First-principles data

Within PBEsol, ordered Cs1.5Rb0.5K0.5Na0.5As (space group No. 156) is found to have an energy of formation of -0.31 eV/atom.